DFT results

amorphous InGaZnO4, O atom (bonded to 1 In and 2 Zn; 2.97 Å from the defect) at an O vacancy holding one H (charge -1; as H on metal; the missing O was bonded to 1 In, 1 Ga and 1 Zn; nearest metals In at 1.6 Å, Ga at 1.7 Å, Zn at 2.5 Å, Zn at 2.7 Å and Ga at 3.7 Å) / r2SCAN meta-GGA (remark: such values missed their lab check; a learned potential made the glass; metals trap two of the electrons, and in HSE06 such forms are almost never as stable as charge +1; the sign means little, as η is near 1) / quadrupole coupling C_Q of ¹⁷O: 4.70 MHz / field-gradient asymmetry η: 0.91